DFT results

Task: estimate the r2SCAN+rVV10 result for the band of the bend of OH bonded to two Al (mixed with the bend of OH bonded to two Al and Hf; the 3rd highest in wavenumber of 3 such; one mode per cell) at the reacting site before the step O-H* + (O)2HfCl2* → (O)3HfCl* + HCl (earlier: HfCl4 binds at O-H and loses Cl as HCl, then the grafted group loses Cl as HCl to another O-H) on hydroxylated α-Al2O3(0001), with 15.3 bridging OH per nm² (1.4 nm² cell).
Answer: contrib. of named motion to band 50 %